[DD-RSH-CAM] Ga7AlAs8 (F-43m), Nb on Ga's site, an ordered alloy, on the 4a site with 4 As neighbours at a mean 2.46 Å: full width at half maximum of the emission band at 300 K for electron capture at charge +1 = 0.18 eV
[LAK on r2SCAN geometries] amorphous In-Ga-Zn oxide (In:Ga:Zn = 5:1:6), O atom (bonded to 3 In and 1 Zn; 3.25 Å from the defect) at an O vacancy with one H 2.7 Å away (charge -1; as H on metal; the missing O was bonded to 2 In and 2 Zn; the metals nearest to the vacant site are In at 1.7 Å, Zn at 1.9 Å, In at 2.0 Å, Zn at 2.7 Å and Ga at 3.6 Å) (remark: such values missed their lab check; a learned potential made the glass; it may ionize in a larger cell; metals trap two of the electrons, and in HSE06 such forms are almost never as stable as charge +1): NQCC C_Q for ¹⁷O = -1.50 MHz